formula, space group, theory, result
ScNi3F15, #155, derived from VASP (r2SCAN) and from the RPA on formation and cohesion (on r2SCAN's orbitals), unsigned error in the DFT E_form relative to RPA 0.26 eV/atom
Mn3MgLiSi8B48, #6, r2SCAN meta-GGA, enthalpy of formation -0.10 eV/atom